compound	system	theory	remark	d(Cl–In_surf) [Å]	Δz above the uppermost heavy atom of the adsorbate-free surface [Å]
bare InP(110)	Cl atom (bonded to In of the surface) of reacted SiHCl3 (split into Cl2HSi (on P) and Cl (on In)), coverage 0.68 per nm²	r2SCAN+rVV10	other products may be lower	2.38	1.7